Simulation summary

OFR2 run on SnMo₆Se₈ Chevrel phase, neutral Mo vacancy, 30-atom cell, chemical potentials of the pure elements (remark: doubtful: it includes the strain energy of another functional's geometry) finished: formation enthalpy = 2.17 eV
DFT-HSE06 run on In₈N₅P₃ (Pm), neutral interstitial H atom, 32-atom cell, chemical potentials of the pure elements (remark: doubtful: it includes the strain energy of another functional's geometry) finished: formation enthalpy = 0.23 eV
DFT-HSE06 run on Hf₃Fe₂Si₄ (C2/m), neutral Fe vacancy, 36-atom cell, chemical potentials of the pure elements (remark: doubtful: it includes the strain energy of another functional's geometry) finished: formation enthalpy = 0.24 eV
r2SCAN+SOC run on Pd₄Zr₃Sb₄ (I4̄2m), neutral interstitial Sb, 33-atom cell, chemical potentials of the pure elements (remark: doubtful: it includes the strain energy of another functional's geometry) finished: formation enthalpy = 2.38 eV
DFT-HSE06 run on Mg₄RbSb₃ (R3̄m), neutral Sb vacancy (8-fold site), 32-atom cell, chemical potentials of the pure elements (remark: doubtful: it includes the strain energy of another functional's geometry) finished: formation enthalpy = 3.23 eV
DFT-r2SCAN run on SnZr₄Se₁₀, neutral Se vacancy (site 1 of 5) in a sheet, 30-atom cell, chemical potentials of the pure elements finished: formation enthalpy = 2.77 eV
DFT-r2SCAN run on AlPSe3 (C2/m), neutral Se vacancy (next to 2 Al and 1 P), 30-atom cell, from the pure elements (remark: doubtful: it includes the strain energy of another functional's geometry) finished: formation enthalpy = 1.87 eV
DFT-r2SCAN run on Sr2ZrTiO6 (C2/m), neutral Zr vacancy, 40-atom cell, from the pure elements finished: formation enthalpy = 16.76 eV
r2SCAN+SOC run on Sc₂Ge₂Te₅ (R3m), neutral interstitial Ge, 36-atom cell, chemical potentials of the pure elements (remark: doubtful: it includes the strain energy of another functional's geometry) finished: formation enthalpy = 1.51 eV
r2SCAN+rVV10 run on Sc3Ag4Ge2 (P31m), neutral Ag vacancy (9-fold site), 27-atom cell, from the pure elements (remark: doubtful: it includes the strain energy of another functional's geometry) finished: formation enthalpy = 0.50 eV
MACE-MPA-0 (machine-learned potential) run on AlGa₃As₂Sb₂ (C2), neutral Ga vacancy (site 2 of 2), 32-atom cell, chemical potentials of the pure elements finished: formation enthalpy = 1.65 eV
rVV10 run on Al₃InP₂As₂ (Amm2), neutral As vacancy (next to 4 Al), 32-atom cell, chemical potentials of the pure elements (remark: doubtful: it includes the strain energy of another functional's geometry) finished: formation enthalpy = 3.97 eV
DFT-PBEsol run on Rh₃ScB₄ (P6₃/m), neutral Rh vacancy, 32-atom cell, chemical potentials of the pure elements finished: formation enthalpy = 3.63 eV
DFT (LDA) run on Ni₃Pd₂Ru₃Ge₈ (Pm), neutral interstitial Ru, 32-atom cell, chemical potentials of the pure elements (remark: doubtful: it includes the strain energy of another functional's geometry) finished: formation enthalpy = 2.23 eV
SevenNet-0 (machine-learned potential) run on Pt₃La₃Ge (P1̄), neutral La vacancy (15-fold site), 28-atom cell, chemical potentials of the pure elements finished: formation enthalpy = 2.91 eV
DFT (LDA) run on SnPdSe₃ (C2/m), neutral Sn vacancy, 30-atom cell, chemical potentials of the pure elements (remark: doubtful: it includes the strain energy of another functional's geometry) finished: formation enthalpy = 3.05 eV